## Cu<sub>5</sub>IrMg<sub>6</sub> (Cmmm, No. 65)
r²SCAN results
width of hyperbolic range: 0.00 eV
mean interband ε2 from 800 to 2500 nm: 42

## NiPdZnAl (P4mm)
r²SCAN results
width of hyperbolic range: 0.00 eV
mean interband ε2 from 800 to 2500 nm: 18